formula; case; method; remark; vacancy-hop activation energy relative to Zr self-diffusion (migration barrier difference minus binding energy) [eV]
substitutional germanium on an zirconium site in a-Ru₅₀Zr₅₀; mean across local environments, one per site; RPBE on r²SCAN geometries; "the same calculation in r2SCAN missed its lab check; a learned potential made the glass; only 1 site gave a value; sites were chosen for an easy hop of the host's atom"; -0.25